Relaxed structures from a DFT study of interstitial O at the P core of the 30° Shockley partial in InP (F-43m)

They can include metastable forms and reference structures, such as a clean host or a free molecule. Learned potentials proposed many of the starting structures, and made any amorphous part.

The defect in the dipole's cell (In288OP288), relaxed in r2SCAN:
577
Lattice="22.3452 -20.4671 0.9988 21.172 20.4671 -0.9253 0 0 16.707" pbc="T T T"
P 13.006 9.788 -0.411
In 27.548 7.215 -0.257
P 27.51 9.771 -0.257
In 15.435 10.631 -0.278
In 29.905 10.636 -0.339
P 15.467 13.192 -0.251
P 17.898 6.386 -0.23
P 25.141 6.372 -0.197
In 20.316 7.228 -0.193
P 20.286 9.783 -0.208
In 22.699 10.629 -0.203
P 22.701 13.185 -0.163
In 17.892 14.042 -0.173
In 25.107 14.036 -0.197
In 18 3.835 -0.138
In 25.218 3.817 -0.137
P 17.966 16.599 -0.079
P 25.135 16.592 -0.114
In 20.39 17.468 -0.058
In 22.941 0.414 0.026
In 15.897 0.426 0.076
P 18.295 -3.836 0.22
In 20.702 -2.985 0.178
In 27.996 -2.976 0.233
P 13.604 -0.584 0.305
P 32.976 -3.74 0.366
In 13.576 -3.123 0.354
In 11.176 -6.586 0.499
In 32.949 -6.318 0.479
P 11.227 -4.073 0.522
P 8.734 -7.291 0.625
In 6.353 -3.005 0.742
In 35.416 -2.927 0.847
P 6.408 -0.44 0.862
In 4.071 0.468 0.985
P 42.964 -0.441 1.095
In 40.569 0.423 1.164
P 4.405 3.005 1.23
P 35.619 -0.396 1.279
In 6.855 3.836 1.276
P 6.919 6.393 1.402
In 35.923 3.885 1.517
P 35.967 6.436 1.559
In 9.354 7.22 1.6
P 9.982 -0.66 1.675
P 11.919 2.898 1.732
P 33.519 3.127 1.688
In 31.145 7.282 1.703
P 31.128 9.828 1.733
In 11.795 10.676 1.657
P 14.245 6.378 1.756
P 28.761 6.384 1.826
In 16.671 7.226 1.847
P 16.654 9.784 1.821
In 26.312 10.624 1.839
In 14.322 3.821 1.863
In 28.826 3.824 1.887
P 21.527 6.378 1.902
In 23.938 7.224 1.892
P 23.904 9.779 1.882
In 19.074 10.632 1.879
P 19.093 13.19 1.918
P 26.304 13.18 1.877
In 21.507 14.044 1.935
P 31.264 -0.452 1.978
P 19.206 2.972 1.969
P 26.427 2.97 1.956
In 21.613 3.824 1.974
P 21.568 16.602 2.027
In 23.979 17.468 1.999
P 24.176 -0.44 2.112
In 26.576 0.417 2.071
In 21.931 -16.619 2.242
P 16.978 -0.437 2.225
In 12.246 0.389 2.214
In 19.371 0.423 2.155
P 19.527 -17.484 2.295
P 22.002 -14.061 2.33
In 24.415 -13.207 2.33
In 21.993 -6.391 2.341
P 21.928 -3.836 2.27
In 17.115 -2.991 2.323
In 24.341 -2.99 2.271
In 33.508 0.661 2.331
In 17.197 -13.195 2.397
P 17.2 -10.641 2.432
P 24.442 -10.649 2.366
In 19.607 -9.794 2.377
In 26.861 -9.801 2.406
P 19.582 -7.239 2.366
P 26.854 -7.243 2.38
P 29.231 -3.834 2.354
In 31.652 -2.949 2.391
In 14.763 -6.44 2.477
In 29.275 -6.389 2.453
P 14.735 -3.892 2.468
In 9.967 -3.122 2.508
P 31.724 -10.674 2.551
In 12.374 -9.83 2.574
P 12.358 -7.281 2.624
P 34.163 -7.217 2.595
In 7.532 -6.441 2.722
In 36.598 -6.398 2.825
P 7.558 -3.891 2.782
In 7.825 0.424 2.806
P 36.659 -3.84 2.917
In 39.106 -3.009 3.015
P 2.979 -0.438 3.091
P 39.37 -0.461 3.233
In 0.589 0.435 3.154
In 36.98 0.372 3.347
P 8.134 2.932 3.346
P 37.094 2.957 3.568
In 10.593 3.726 3.722
P 10.581 6.312 3.706
In 34.773 7.264 3.667
In 32.378 3.986 3.805
P 32.343 6.514 3.796
In 12.999 7.214 3.822
P 13.005 9.787 3.765
In 29.926 10.655 3.834
P 17.889 6.372 3.949
In 27.557 7.236 3.916
P 27.524 9.792 3.919
In 15.431 10.637 3.898
P 15.455 13.199 3.926
P 15.541 2.963 3.983
P 30.035 2.968 3.963
In 17.965 3.815 4.033
In 25.225 3.824 4.039
P 25.153 6.38 3.978
In 20.309 7.222 3.985
P 20.287 9.78 3.968
In 22.701 10.632 3.974
P 22.715 13.192 4.013
In 17.881 14.041 4.008
In 25.124 14.05 3.979
In 30.122 0.388 4.106
P 22.825 2.97 4.069
P 17.944 16.598 4.111
P 25.191 16.612 4.06
In 20.364 17.463 4.123
P 20.595 -0.441 4.229
P 27.731 -0.448 4.197
In 22.986 0.419 4.198
P 23.126 -17.474 4.327
In 25.543 -16.609 4.322
In 15.671 0.417 4.262
In 18.31 -16.63 4.39
P 25.623 -14.052 4.42
In 20.791 -13.208 4.423
P 23.206 -7.24 4.436
P 18.327 -3.846 4.405
P 25.563 -3.842 4.378
In 20.727 -2.992 4.359
In 27.982 -2.989 4.417
P 13.235 -0.447 4.43
P 18.385 -14.067 4.472
In 28.046 -13.202 4.479
P 20.809 -10.648 4.462
P 28.087 -10.64 4.504
In 16.004 -9.812 4.539
In 23.222 -9.797 4.45
P 15.984 -7.263 4.549
In 18.382 -6.4 4.463
In 25.624 -6.396 4.457
P 32.991 -3.726 4.539
In 13.483 -2.998 4.51
P 13.602 -10.661 4.63
In 30.512 -9.783 4.615
P 30.53 -7.213 4.56
In 11.117 -6.368 4.686
In 32.953 -6.309 4.653
P 11.064 -3.777 4.716
P 8.733 -7.259 4.801
In 6.434 -3.001 4.91
In 35.458 -2.969 5.018
P 6.736 -0.44 4.996
In 4.29 0.429 5.128
In 33.595 0.653 5.13
P 42.88 -0.445 5.282
In 40.491 0.426 5.366
P 4.434 2.985 5.391
In 6.87 3.824 5.423
P 35.842 -0.472 5.481
P 6.925 6.387 5.559
In 35.951 3.892 5.676
P 35.977 6.441 5.743
In 9.354 7.223 5.755
In 11.793 10.681 5.829
P 11.848 2.872 5.873
P 33.564 3.104 5.861
P 14.228 6.36 5.935
In 31.14 7.297 5.902
P 31.128 9.84 5.915
In 14.274 3.795 6.032
In 28.817 3.832 6.03
P 28.757 6.391 6
In 16.657 7.216 6.022
P 16.648 9.777 5.993
In 26.311 10.621 6.016
P 19.198 2.973 6.133
P 26.422 2.971 6.133
In 21.609 3.821 6.146
P 21.528 6.376 6.077
In 23.94 7.221 6.066
P 23.903 9.777 6.058
In 19.071 10.626 6.053
P 19.094 13.184 6.09
P 26.3 13.176 6.059
In 21.508 14.043 6.105
P 31.471 -0.38 6.179
P 21.572 16.601 6.191
In 23.981 17.476 6.155
P 16.971 -0.439 6.311
P 24.154 -0.445 6.31
In 19.366 0.423 6.284
In 26.543 0.418 6.275
In 21.907 -16.614 6.414
P 19.503 -17.482 6.469
P 21.994 -14.057 6.505
In 24.406 -13.193 6.503
P 24.441 -10.636 6.54
In 21.995 -6.395 6.526
P 21.93 -3.84 6.461
P 29.258 -3.807 6.527
In 17.105 -2.991 6.476
In 24.341 -2.994 6.456
In 17.207 -13.195 6.577
P 17.206 -10.643 6.623
In 19.611 -9.795 6.56
In 26.861 -9.787 6.581
P 19.585 -7.24 6.555
P 26.863 -7.228 6.555
In 14.759 -6.412 6.627
In 29.287 -6.367 6.627
P 14.712 -3.856 6.573
In 31.683 -2.904 6.566
In 12.113 0.408 6.617
P 31.724 -10.672 6.718
In 12.376 -9.827 6.71
P 12.362 -7.278 6.714
P 34.161 -7.213 6.771
In 7.529 -6.45 6.909
In 9.93 -3.096 6.939
In 36.596 -6.4 7.014
P 7.531 -3.902 7.001
P 36.647 -3.844 7.125
In 39.086 -2.994 7.205
P 2.997 -0.429 7.177
In 7.679 0.452 7.225
In 0.602 0.435 7.269
P 39.312 -0.442 7.459
P 8.067 2.978 7.539
In 36.92 0.452 7.603
P 9.93 -0.618 7.766
P 37.097 3.006 7.76
In 10.54 3.767 7.832
In 34.761 7.279 7.843
P 10.563 6.344 7.875
P 13.004 9.797 7.938
In 32.366 3.902 7.953
P 32.353 6.456 7.962
In 12.99 7.226 7.993
In 29.909 10.644 8.015
P 15.559 2.976 8.141
P 30 3.002 8.129
P 17.896 6.388 8.122
In 27.55 7.219 8.097
P 20.285 9.782 8.145
P 27.514 9.776 8.097
In 15.435 10.633 8.074
In 22.698 10.628 8.15
P 15.467 13.194 8.102
In 30.181 0.455 8.211
P 22.815 2.967 8.247
In 17.971 3.836 8.198
In 25.221 3.819 8.219
P 25.143 6.374 8.157
In 20.315 7.227 8.159
P 22.699 13.185 8.19
In 17.892 14.043 8.18
In 25.105 14.035 8.156
P 25.128 16.591 8.238
P 27.788 -0.432 8.346
P 17.966 16.6 8.275
In 20.389 17.469 8.297
P 20.538 -0.434 8.407
In 15.851 0.442 8.413
In 22.942 0.414 8.383
P 23.115 -17.475 8.485
In 25.526 -16.606 8.463
In 20.704 -2.986 8.534
In 18.327 -16.622 8.58
P 25.622 -14.05 8.581
In 20.798 -13.207 8.606
In 28.047 -13.203 8.636
P 20.819 -10.648 8.642
In 23.231 -9.796 8.632
P 23.217 -7.24 8.615
In 18.364 -6.391 8.639
In 25.634 -6.391 8.635
P 18.298 -3.834 8.579
P 25.579 -3.835 8.556
In 27.999 -2.976 8.589
P 13.509 -0.457 8.571
P 18.393 -14.063 8.654
P 28.084 -10.641 8.673
In 15.985 -9.797 8.712
P 15.957 -7.24 8.718
P 30.526 -7.211 8.735
P 32.977 -3.737 8.719
In 13.549 -3.015 8.681
P 13.575 -10.631 8.806
In 30.508 -9.78 8.78
In 32.95 -6.315 8.831
In 11.178 -6.562 8.851
P 11.229 -4.045 8.871
P 8.738 -7.281 8.979
In 6.343 -3.005 9.091
In 35.418 -2.926 9.201
P 6.382 -0.442 9.213
In 4.048 0.467 9.334
P 42.965 -0.44 9.451
In 40.57 0.422 9.519
P 35.621 -0.395 9.633
P 4.351 3.008 9.561
In 6.776 3.855 9.581
P 6.906 6.409 9.739
P 11.889 2.939 9.916
In 35.926 3.884 9.871
P 35.969 6.435 9.913
In 9.337 7.257 9.922
P 9.967 -0.63 10.009
P 33.521 3.127 10.043
In 11.797 10.681 10.009
P 14.245 6.395 10.099
In 31.146 7.286 10.056
P 31.13 9.833 10.086
In 14.291 3.842 10.179
In 28.827 3.826 10.241
P 28.762 6.386 10.18
In 16.674 7.233 10.2
In 23.937 7.223 10.245
P 16.654 9.79 10.174
P 23.904 9.78 10.235
In 19.076 10.634 10.232
In 26.312 10.627 10.192
P 26.306 13.184 10.23
P 31.265 -0.452 10.332
P 19.185 2.975 10.307
P 26.428 2.97 10.311
In 21.598 3.822 10.322
P 21.525 6.377 10.255
P 19.093 13.192 10.272
In 21.508 14.045 10.289
In 26.577 0.417 10.426
P 21.569 16.603 10.382
In 23.98 17.47 10.355
P 24.177 -0.441 10.468
In 19.346 0.426 10.499
P 19.526 -17.485 10.649
In 21.93 -16.62 10.597
P 21.93 -3.837 10.625
In 24.343 -2.991 10.627
P 16.946 -0.426 10.561
In 12.204 0.461 10.574
P 22.003 -14.062 10.684
In 24.416 -13.209 10.682
P 24.444 -10.65 10.721
In 19.61 -9.795 10.731
P 19.585 -7.239 10.72
P 26.856 -7.243 10.735
In 21.996 -6.392 10.696
P 29.233 -3.834 10.71
In 17.102 -2.979 10.67
In 31.654 -2.949 10.746
In 33.51 0.661 10.685
In 17.2 -13.196 10.751
P 17.203 -10.642 10.785
In 26.862 -9.8 10.76
In 14.752 -6.402 10.817
In 29.277 -6.39 10.809
P 14.708 -3.845 10.789
P 31.718 -10.649 10.891
In 12.375 -9.82 10.925
P 34.164 -7.212 10.948
In 9.962 -3.098 10.853
P 12.357 -7.269 10.974
In 7.533 -6.434 11.074
P 7.558 -3.882 11.131
In 7.809 0.43 11.142
In 36.6 -6.396 11.178
P 36.66 -3.838 11.271
In 39.107 -3.008 11.37
P 2.98 -0.437 11.452
In 0.589 0.434 11.513
P 39.372 -0.46 11.589
P 8.007 2.953 11.638
In 36.981 0.372 11.702
In 10.389 3.871 11.699
P 37.097 2.957 11.924
P 10.567 6.383 12.04
In 34.773 7.266 12.018
P 32.343 6.514 12.148
P 13.006 9.792 12.12
In 32.379 3.986 12.158
In 13.016 7.219 12.174
In 29.925 10.657 12.186
P 15.516 2.972 12.311
P 30.035 2.967 12.316
P 17.887 6.375 12.301
P 25.151 6.379 12.331
In 20.308 7.222 12.338
In 27.556 7.236 12.269
P 20.287 9.781 12.321
P 27.524 9.792 12.272
In 15.433 10.641 12.252
In 22.701 10.634 12.327
P 15.456 13.203 12.28
In 25.127 14.053 12.332
P 22.816 2.97 12.417
In 17.946 3.816 12.374
In 25.218 3.823 12.39
P 22.717 13.194 12.366
In 17.882 14.043 12.362
P 25.197 16.617 12.414
In 22.976 0.419 12.546
In 30.123 0.388 12.459
P 17.946 16.6 12.465
In 20.366 17.464 12.479
P 20.582 -0.438 12.571
P 27.733 -0.45 12.552
In 15.648 0.425 12.608
P 23.123 -17.474 12.684
In 18.315 -16.631 12.747
In 25.539 -16.609 12.682
P 18.318 -3.842 12.749
P 25.564 -3.844 12.734
In 20.72 -2.99 12.708
P 18.388 -14.068 12.826
P 25.623 -14.053 12.775
In 20.794 -13.21 12.779
In 28.045 -13.2 12.828
P 20.812 -10.65 12.817
In 23.225 -9.8 12.806
P 23.208 -7.243 12.791
In 18.378 -6.396 12.811
In 25.626 -6.399 12.814
In 27.984 -2.991 12.772
P 13.211 -0.424 12.781
P 28.088 -10.64 12.859
In 16.002 -9.804 12.884
P 15.977 -7.253 12.882
P 30.532 -7.216 12.917
P 32.991 -3.728 12.894
In 13.47 -2.976 12.852
P 13.602 -10.658 12.979
In 30.514 -9.788 12.975
In 11.115 -6.36 13.036
In 32.954 -6.31 13.009
P 11.056 -3.768 13.063
P 8.732 -7.257 13.153
O 11.237 2.645 13.175
In 6.442 -2.994 13.264
In 35.458 -2.97 13.372
P 6.754 -0.432 13.352
In 4.304 0.427 13.487
In 33.596 0.653 13.483
P 42.884 -0.444 13.641
In 40.494 0.427 13.723
P 35.842 -0.472 13.835
P 4.438 2.984 13.751
In 6.869 3.832 13.792
P 6.92 6.39 13.918
In 35.951 3.893 14.029
P 35.976 6.442 14.094
In 9.346 7.211 14.132
P 33.564 3.103 14.214
In 11.795 10.676 14.189
P 14.239 6.359 14.29
In 31.138 7.295 14.254
P 16.653 9.784 14.347
P 31.126 9.838 14.267
In 14.351 3.792 14.425
In 28.814 3.83 14.382
P 21.526 6.375 14.43
P 28.755 6.39 14.352
In 16.662 7.224 14.375
In 23.937 7.22 14.419
P 23.901 9.776 14.411
In 19.075 10.63 14.407
In 26.309 10.619 14.369
P 19.097 13.188 14.443
P 26.298 13.173 14.413
P 31.471 -0.381 14.533
P 19.188 2.975 14.479
P 26.418 2.97 14.483
In 21.601 3.82 14.495
In 21.512 14.045 14.459
P 21.578 16.603 14.545
In 23.988 17.478 14.511
In 19.361 0.425 14.631
In 26.539 0.417 14.626
P 11.998 2.737 14.56
P 16.966 -0.439 14.652
P 24.149 -0.445 14.658
P 19.509 -17.482 14.827
In 21.917 -16.616 14.778
P 21.925 -3.839 14.81
In 17.099 -2.992 14.825
In 24.337 -2.994 14.807
P 21.998 -14.058 14.862
In 17.206 -13.192 14.927
In 24.41 -13.197 14.863
P 24.444 -10.64 14.897
In 19.61 -9.794 14.911
In 26.865 -9.793 14.941
P 19.581 -7.238 14.904
P 26.865 -7.233 14.912
In 21.992 -6.394 14.877
P 14.709 -3.867 14.907
P 29.259 -3.811 14.882
In 31.682 -2.905 14.921
P 17.203 -10.639 14.968
In 14.759 -6.421 14.968
In 29.289 -6.373 14.985
P 31.727 -10.682 15.079
In 12.374 -9.83 15.06
P 12.359 -7.281 15.062
P 34.161 -7.217 15.126
In 12.231 0.277 15.106
In 7.526 -6.455 15.263
In 9.93 -3.113 15.299
In 36.595 -6.401 15.369
P 7.529 -3.909 15.356
P 36.647 -3.845 15.479
P 3.01 -0.427 15.537
In 39.086 -2.994 15.559
In 0.613 0.435 15.627
In 7.722 0.445 15.582
P 39.311 -0.443 15.812
P 8.09 2.973 15.899
In 36.918 0.452 15.957
P 9.959 -0.651 16.142
P 37.097 3.007 16.114
P 10.571 6.329 16.248
In 34.76 7.277 16.194
In 32.364 3.901 16.305
P 32.351 6.455 16.314
In 10.541 3.752 16.357
In 13 7.213 16.353
P 15.6 2.961 16.536
P 29.998 3.001 16.48
In 30.179 0.454 16.563
P 22.812 2.967 16.596
P 27.785 -0.433 16.697
P 23.135 -17.475 16.848
In 25.555 -16.614 16.84
P 20.537 -0.433 16.755
In 18.326 -16.62 16.933
P 25.627 -14.056 16.942
P 25.576 -3.835 16.907
P 18.391 -14.06 17.006
In 20.796 -13.205 16.959
In 28.052 -13.215 17.008
P 28.089 -10.651 17.034
P 20.816 -10.647 16.994
In 23.228 -9.796 16.985
P 23.214 -7.239 16.967
In 18.362 -6.393 16.99
In 25.631 -6.391 16.988
In 15.984 -9.801 17.062
In 30.514 -9.795 17.147
P 15.955 -7.245 17.065
P 30.528 -7.223 17.093
P 13.573 -10.633 17.158
